First-principles data

| Crystal | Space group | Case | Method | Remark | Result |
|---|---|---|---|---|---|
| Hf2ZrTiTe8 | - | neutral tellurium monovacancy (V_Te) (next to 2 Hf and 1 Ti) in a sheet, calculated in a cell of 36 atoms | AM05 | - | density of electronic states g(E) within roughly 0.4 eV on either side of the Fermi level 0.425 states/eV per atom |
| IrRh6Zn | P4/mmm | neutral antisite iridium on the zinc sublattice (Ir_Zn), calculated in a cell of 32 atoms | DFT-r2SCAN | - | density of electronic states g(E) within roughly 0.4 eV on either side of the Fermi level 1.022 states/eV per atom |
| IrInO4 | P2/c | (001) facet, film 5.3 angstroms in thickness | DFT-r2SCAN | - | surface formation energy 1.32 J/m² |
| HfN | P6_3/mmc | - | DFT-PBEsol | doubtful | ⟨vF⟩ 5.337 10⁵ m/s |
| EuI2 | Pbca | neutral I vacancy (3-fold site), 24-atom cell | HISS | - | theoretical highest occupied to lowest unoccupied eigenvalue gap 0.819 eV; M_tot per cell 57 μB; largest single-site spin moment (m_max) 7.047 μB |
| Ga7Al3 | P-1 | - | mBEEF | - | density of electronic states g(E) within roughly 0.4 eV on either side of the Fermi level 0.376 states/eV per atom |
| CaZnGa3 | I4mm | (100) surface, 8.3 Å film | DFT-HSE06 | doubtful: it includes the strain energy of another functional's geometry | surface formation energy 0.85 J/m² |
| akimotoite (MgSiO3) | - | gallium replacing silicon (Ga_Si), 1 in every 8 substituted | DFT-HSE06 | doubtful: it includes the strain energy of another functional's geometry | ΔE_sub 6.00 eV |